Ba2HfZrO6 in Fm-3m
functional: HSE06
calculated E_gap: 4.91 eV

H2Si2C2O in P-3m1
functional: HSE06
calculated E_gap: 4.68 eV